1. pristine Mo(110), surface Mo atom (bonded to 10 Mo, and to O and Mo of the adsorbate; level with the adsorbate-free surface's top heavy atom; one of 3 alike) beside the adsorbed product of the step MoO2Cl* → MoO2* + Cl* (earlier: MoO2Cl2 dissociates at its bond to Cl), θ = 0.89 nm⁻²: r2SCAN+rVV10 (remark: the product may have lower forms) smallest bonded Mo–Mo distance 2.62 Å, length of the longest molybdenum–molybdenum bond 3.22 Å, distance from surface Mo to the bonded O atom of the adsorbate 2.06 Å, d(Mo_surf–Mo_ads) 2.50 Å
2. H/Si(001)-(2×1) with rebonded SB-type steps, reaction BCl3(g) + H* → BCl2* + HCl(g) (exchange with a surface group; the two bonds swap partners) at a surface Si atom that is rebonded to a step, surface supercell of 4.73 nm²: rev-vdW-DF2//r2SCAN+rVV10 (remark: not checked against measurements) binding energy before reaction (negative if bound) -0.29 eV, ΔE_rxn from the separated reactants to the separated products 0.63 eV, energy of the adsorbed products relative to the separated reactants, before desorption 0.39 eV, energy needed to release the adsorbed product into the gas phase 0.24 eV
3. dried amorphous SiO2, with strained, exposed Si and 1.4 free OH per nm², reaction SnCl4 → SnCl3* + Cl*, 1.45 nm² cell: r2SCAN+rVV10 (remark: an unconfirmed saddle; one patch of a glass that a learned potential made; the slab has a lower form) Bader charge on the reacting Si atom in the transition state 3.28 e, Bader charge on the reacting O atom in the transition state -1.62 e, Bader charge on the reacting Sn atom in the transition state 2.14 e, Bader charge on the reacting Cl atom in the transition state -0.56 e
4. gaseous ZnMe(CF3), name: methyl(trifluoromethyl)zinc: PBE0-D3(BJ)//ωB97X-D3(BJ) vertical IP 10.19 eV